{"compound": "ZnCuIn4O8", "space_group": "F-43m", "method": "BLYP", "formation enthalpy [eV atom⁻¹]": -1.4}
{"compound": "MoRu", "space_group": "P-6m2", "system": "at a pressure of 2.5 GPa", "method": "PBEsol", "lowest zone-centre optic mode frequency (negative when imaginary) [cm^-1]": 136.6}